At the r²SCAN level, Ta_In in ZnInGaO4 [R3m, rhombohedral] (ordered model, charge +2) shows an interatomic separation r(Ta-O) for the 3 O atoms closest to Ta of 1.99 Å, a Ta–O bond-stretching force constant (3 nearest O neighbours) of 8.5 eV/Å², a Ta–O distance (4th to 6th nearest O atoms) of 2.05 Å and a k_stretch(Ta–O) for the 4th–6th nearest O of 4.5 eV/Å². According to r²SCAN, Ta_Ga in β-Ga2O3 [C2/m, monoclinic] (octahedral Ga site, charge +2) has an interatomic separation r(Ta-O) for the 2 O atoms closest to Ta of 1.93 Å, a Ta–O bond-stretching force constant (2 nearest O neighbours) of 15.3 eV/Å², an interatomic distance r(Ta–O) to the 3rd closest O atom of 1.96 Å, a Ta–O bond-stretching force constant k (3rd closest O atom) of 11.3 eV/Å², a distance between Ta and its 4th closest O neighbour of 2.03 Å and a Ta–O stretching force constant for the 4th nearest O atom of 7.6 eV/Å². At the GGA-PBEsol level, Ta on Al's site in alpha-Al2O3 [R-3c] (charge +2) shows an interatomic separation r(Ta-O) for the 3 O atoms closest to Ta of 1.91 Å, a Ta–O bond-stretching force constant (3 nearest O neighbours) of 18.4 eV/Å², a Ta–O distance (4th to 6th nearest O atoms) of 2.04 Å and a k_stretch(Ta–O) for the 4th–6th nearest O of 7.3 eV/Å². According to HSE, Ta_Sn in rutile SnO2 [P4_2/mnm, tetragonal] (charge +1) has an interatomic separation r(Ta-O) for the 4 O atoms closest to Ta of 1.99 Å, a Ta–O bond-stretching force constant (4 nearest O neighbours) of 7.4 eV/Å², a Ta–O distance (5th to 6th nearest O atoms) of 2.00 Å and a k_stretch(Ta–O) for the 5th–6th nearest O of 5.7 eV/Å².